DFT results

With r²SCAN, we obtain for monoclinic Ga2Ru3Mn (P2/m, monoclinic) a lattice constant a of 4.226 Å, a lattice constant b of 3.016 Å, a lattice constant c of 6.662 Å, a density of 10.26 g/cm³, a mean distance to the nearest neighbour of 2.571 Å and a mean distance from Ru to its 8 nearest neighbours of 2.593 Å.